1. HfOF2 in amorphous form, reaction Hf* + 4 F* + SiBr4(g) → Hf vacancy + HfF3Br(g) + SiFBr3(g) at a top Hf atom (originally bonded to 6 F), 1.39 nm^2 surface supercell: r2SCAN+rVV10 (remark: this method missed its lab check on which materials etch; one site of one small amorphous model) overall ΔE per removed atom 2.58 eV
2. the aqueous oxidation of the Ge-Si bond of GeH2(SiH3)-SiH3 (a cluster model of SiGe) by HO2⁻, no further explicit waters, etchant at 1 mol/L, multistep oxidation: ωB97M-V/SMD//B3LYP-D4 (remark: this method missed its lab check; with so few waters the separated reactants lie too high, so the etchant seems too reactive; ωB97M-V's barriers for Ge and SiGe are far above those from measured etch rates) activation free energy at 25 °C (largest rise from the reactants or any earlier minimum, on or off the pathway) 35.1 kJ mol⁻¹, log10 of the pseudo-first-order Eyring rate constant per bond in s⁻¹ at 25 °C and 1 mol/L etchant 6.6
3. (101) face of alpha-cristobalite SiO2 carrying 4.9 hydroxyls per square nanometre as single silanols, N atom (in F4H2NW; bonded to 2 H and W) of the adsorbed product of the step O-WF5* + NH3 → O-WF4(NH2)* + HF (earlier: WF6 binds at O-H and loses F as HF), surface coverage 0.61 nm⁻²: r2SCAN ΔSCF on r2SCAN+rVV10 geometries (remark: not checked against measurements; the product may have lower forms) N 1s BE shift from N with 3 bonded H neighbors in NH3 vapor -0.84 eV, initial-state contribution to the N 1s core-level shift relative to N bonded to 3 H in gas-phase NH3 1.73 eV, N 1s final-state shift (screening part only) vs. N bonded to 3 H in NH3(g) -2.57 eV
4. bare anatase TiO2 (101) slab, etch step SF6(g) → F (on 1 Ti) + SF5 (on 1 O) (SF6 breaking its S-F bond), 1.16 nm^2 surface supercell: rev-vdW-DF2//r2SCAN+rVV10 (remark: not checked against measurements) activation barrier relative to the adsorbed state 2.24 eV, transition state energy with respect to the separated reactants 2.01 eV, backward reaction barrier 3.06 eV, maximum energy climb along the reaction path, from any state to a later one 2.24 eV
5. single interstitial Al atom in a-La2O3, net charge +3, mean of the cells: r²SCAN (remark: a learned potential made the glass) Bader charge of Al at the migration saddle point 2.51 e, total magnetic moment at the transition state of migration 0 Bohr magnetons, Al nearest-neighbor distance at the top of the migration barrier 1.71 Å, glass strain energy at the top of the migration barrier 6.78 eV
6. OH/H-terminated Si(100)-(2×1) (one of each per dimer, all OH on the same side of the dimer row), full inhibitor layer of butanethiol (bound by BuSH + OH* → C4H9S* + H2O), 3.4 molecules per nm² in a 1.18 nm² surface cell: HSE06-D3(BJ)//r2SCAN+rVV10 (remark: r2SCAN+rVV10 missed its lab check on layers' densities and losses; this layer may not form) mean ΔE_rxn per molecule -0.34 eV, re-adsorption reaction energy of the least strongly bound molecule -0.27 eV
7. C2H5SH adsorbed on bare Cu(111), molecularly adsorbed at 1.14 per nm²: RPA@PBEsol//r2SCAN+rVV10 (remark: this method missed its lab check) binding energy to the surface (negative if bound) -0.57 eV
8. SiH2OH adsorbate on W(110): rev-vdW-DF2 (remark: this method missed its lab check) formation energy relative to H2O(g), SiH4(g) and H2(g) -3.09 eV
9. WCl6 adsorbed on Si-terminated tetragonal WSi2(112): detailed balance with unit sticking on optB88-vdW//rev-vdW-DF2 (remark: the same calculation in rev-vdW-DF2 missed its lab check on binding energies; some starts fell apart, so it may be short-lived) log₁₀ of the desorption rate coefficient in s⁻¹ at 200 °C -9.2, log₁₀ of the desorption rate coefficient in s⁻¹ at 300 °C -4.9, log₁₀ of the desorption rate coefficient in s⁻¹ at 400 °C -1.9
10. m-HfO2, substitutional Ru on the Hf site (Ru_Hf), charge +1, spin 3/2, about C1 symmetry, nucleus: O with 1 Ru at 1.92 Å and 2 Hf at 2.21 to 2.23 Å, 1.92 Å from the atom with the most spin: HSE ¹⁷O principal hyperfine coupling constant (smallest in magnitude) -4.58 MHz, oxygen-17 hyperfine interaction tensor eigenvalue with the middle absolute value 7.59 MHz, oxygen-17 hyperfine interaction tensor eigenvalue farthest from zero -18.7 MHz, core contribution to the ¹⁷O Fermi contact term 8.69 MHz
11. tellurantimony (Sb2Te3), Na in an interstitial position (Na_i): r2SCAN+rVV10 Q_Bader(Na), q = +1 0.82 e
12. β-Si3N4(0001) with 6.0 NH2 and 6.0 NH per nm², band of the N-H stretch of weakly hydrogen-bonded NH bonded to two Si (mixed with the antisymmetric N-H stretch of NH2 bonded to Hf and Si; one mode per cell) at the reacting site after the step N-H* + Hf(NMe2)4 → N-Hf(NMe2)3* + HNMe2, 1.5 nm² cell: GGA-PBEsol (remark: not checked against measurements; the product may have lower forms; rough, from few k-points) per-cell infrared absorption intensity summed over x and y in the surface plane 120 km/mol
13. cleavage of the AlH2–I bond in gas-phase AlH2I: PBE0-D3(BJ)//ωB97X-D3(BJ) (remark: not checked against measurements) BDE at 0 K 3.56 eV
14. the gas-phase reaction MnCp(CO)2(PH3) → MnCp(CO)2 + PH3: PBE0-D3(BJ) (remark: this method missed its lab check; a ground state's spin is unsure) BDE at 298 K 145.0 kJ mol⁻¹, reaction entropy change at 298 K, 1 bar 176 J/(mol K)
15. dissociative electron attachment to gas-phase HfF3 yielding HfF2⁻ + F: ωB97M-V//ωB97X-D3(BJ) (remark: not checked against measurements) 0 K thermochemical limit for the reaction 5.78 eV
16. reaction Mo((CH3)3CN)(NH)* → Mo((CH3)3CN)N* + H* on Mo/N-terminated β-Mo2N(001): harmonic transition-state theory on optB88-vdW//rev-vdW-DF2 (remark: the same calculation in rev-vdW-DF2 missed its lab check on barriers; the program warned about an electronic state) log10(k1/s⁻¹), forward step, T = 200 °C -1.5, log10(k1/s⁻¹), forward step, T = 300 °C 1.0, log10(k1/s⁻¹), forward step, T = 400 °C 2.8, base-10 logarithm of the per-site reverse rate constant in s⁻¹ at 300 °C and unit coverages 4.2
17. gas-phase reaction e + NCO → CN + O⁺ + 2e, parent molecule: the neutral radical of the isocyanato ligand: r2SCAN-D4//ωB97X-D3(BJ) (remark: not checked against measurements) 0 K thermochemical limit for the reaction 19.90 eV
18. SnEt4 adsorbed on hydroxylated α-Al2O3(0001), with 15.3 bridging OH per nm², coverage 0.73 per nm², intact: RPBE-D3//r2SCAN+rVV10 (remark: not checked against measurements) binding energy to the surface (negative if bound) -0.86 eV
19. the gas-phase reaction Rh(Me-amd)(CO)2 + H2 → RhH(CO)2 + HMe-amd, Me-amd: N,N'-dimethylacetamidinato: r2SCAN-D4//PBE0-D3(BJ) (remark: not checked against measurements; the saddle lies below the separated products; a lower saddle may have been missed; oxidative addition wasn't searched) one-step enthalpic barrier at 298 K, measured from the isolated reactants 68.8 kJ mol⁻¹
20. an isolated pair of neutral Sc and Au atoms, lowest electronic state found, head-on collision, by centre-of-mass energy: scalar-relativistic Hartree-Fock (remark: not checked against measurements) distance of closest approach at 1 eV 2.052 Å, distance of closest approach at 3 eV 1.926 Å, distance of closest approach at 10 eV 1.667 Å, distance of closest approach at 30 eV 1.393 Å, distance of closest approach at 100 eV 1.104 Å, distance of closest approach at 300 eV 0.866 Å
21. substitutional F at the Ir site 3.5 Å below the Si-terminated IrSi(011) surface, fluorine atom shifts off its nominal site on relaxing, crystal axes b < a < c: rev-vdW-DF2 (remark: this method missed its lab check on pure metals) E_sub (F from HF(g) − ½H2(g), Ir to Ir(s)) 2.31 eV
22. gas-phase reaction EtCpH → cyclo[C(CHCH3)CHCHCHCH] + H2, EtCpH: 1-ethylcyclopentadiene: PBE0-D3(BJ) (remark: not checked against measurements) enthalpy change for the reaction at 298 K 115.0 kJ mol⁻¹, ΔS at 298 K and 1 bar 122 J/(mol K)
23. reaction SiH* → H* + Si* on Si-terminated NiSi2(111): harmonic transition-state theory on RPBE//rev-vdW-DF2 (remark: no saddle, and the path may rise further) log10(k1/s⁻¹), forward step, T = 200 °C 11.8, log10(k1/s⁻¹), forward step, T = 300 °C 12.0, log10(k1/s⁻¹), forward step, T = 400 °C 12.1, base-10 logarithm of the per-site reverse rate constant in s⁻¹ at 300 °C and unit coverages 9.3
24. clean InP(001)-(2×4) in the mixed-dimer model, reaction Zn(CH3)2(g) → ZnCH3* + CH3* (dissociative adsorption; ZnCH3 goes to the P atom and CH3 to the In atom) at the two atoms of one dimer (bare In and bare P), periodic surface cell, 2.77 nm²: RPBE//r2SCAN+rVV10 (remark: not checked against measurements) pre-reaction adsorption energy, negative when bound 0.23 eV, energy of the product relative to the separated reactants -0.59 eV
25. amorphous form of Ga2O3, O atom (bonded to 3 Ga at 1.81 to 1.97 Å), melt-quench model no. 2, without defects: r2SCAN with semicore states (remark: such values missed their lab check; a learned potential made the glass) ¹⁷O quadrupole coupling C_Q (eQV_zz/h) 5.35 MHz
26. ReO3-type TiF3: optB88-vdW//rev-vdW-DF2 (remark: open d shells are described poorly without a U; only collinear orders in a small cell were searched) total magnetic moment per formula unit 1 Bohr magnetons, highest magnetic moment on any atom 0.92 Bohr magnetons
27. the gas-phase dissociation ZrCl(NMe2) → ZrCl + NMe2: CCSD(T)//ωB97X-D3(BJ) (remark: not checked against measurements; a ground state's spin is unsure) BDE at 0 K 4.22 eV
28. the reaction SiH4* + Cl* → SiH3* + HCl* on Sc/Si-terminated ScSi(010) (axes c < a < b): r2SCAN+rVV10//rev-vdW-DF2 (remark: the same calculation in rev-vdW-DF2 missed its lab check; the program warned about an electronic state; freeing the products takes more than this barrier; probably too high; no saddle, and the path may rise further; a reactant or product has no intact minimum) forward barrier on the proposed reaction coordinate, measured from the reactants adsorbed apart from each other 2.59 eV
29. H2O uptake by the [Ge(C2H3O2)(OH)4]⁻ anion in aqueous solution yielding the [Ge(C2H3O2)(OH)5]²⁻ dianion and H⁺, ligand, in any protonation state: acetate: ωB97M-V/SMD//B3LYP-D4 with no outer waters and a literature proton hydration energy (remark: this method missed its lab check; the method's mean absolute error on like measurements is 4.1 log units) pKa (25 °C) 16.8, standard Gibbs free energy of reaction at 25 °C 96.0 kJ mol⁻¹
30. Ru-Ti compound RuTi in No. 221, V_Ti–H complex, 2 Ru and 2 Ti around the hydrogen atom: r²SCAN (remark: it has a very soft mode at the vacancy, so its vibrations are rough) lowest of the three local vibrational mode energies of H (host atoms fixed) 35 meV, H LVM energy (middle of 3 modes, fixed host) 128 meV, energy of the highest of the three local vibrational modes of H in a frozen host lattice 155 meV
31. bixbyite In2O3 in Ia-3, interstitial O next to interstitial O, charge +1, spin 1/2, about C1 symmetry, nucleus: In with 6 O at 2.13 to 2.24 Å, 4.89 Å from the atom with the most spin: PBEsol on HSE06 geometries e²Qq/h of ¹¹⁵In -79.6 MHz, Voronoi spin population of the atom 0.001 electrons
32. gaseous SnH⁺, singlet, cation of: tin monohydride: ωB97X-D3(BJ) interatomic distance d(Sn-H) 1.748 Å